With HSE06, we obtain for a neutral Ca vacancy in Ca2MgZnBi4 (space group I-4m2) (32-atom cell, from the pure elements) (remark: doubtful: it includes the strain energy of another functional's geometry) an energy of formation of 2.7 eV.
Calculations on neutral interstitial Au in Ba2Au3Zn4Ge (barium gold zinc germanide) (space group No. 115) (30-atom cell, from the pure elements) with r²SCAN yield an energy of formation of 1.0 eV.
With N12, we obtain for a neutral P-on-Cu antisite in YCu4P2 (yttrium copper phosphide) (space group No. 136) (28-atom cell, from the pure elements) (remark: doubtful: it includes the strain energy of another functional's geometry) an energy of formation of 1.5 eV.
Calculations on a neutral In vacancy in La3InSn3 intermetallic (space group No. 2) (28-atom cell, from the pure elements) with HSE06 (remark: doubtful: it includes the strain energy of another functional's geometry) yield an energy of formation of 1.1 eV.